Computed values

triclinic ordered In₀.₈₇₅Ga₀.₁₂₅P₀.₁₂₅As₀.₈₇₅ (P1, no. 1), Ga_{As}× defect (site 4 of 7), relative to the pure elements, supercell of 32 atoms | DFT-LDA (remark: doubtful: it includes the strain energy of another functional's geometry) | E_f 1.53 eV